Within rev-vdW-DF2, TaNbPdSe$_{6}$ (Cm) is found to have a density of states within about 0.2 eV of the Fermi energy of 0.169 states/eV per atom.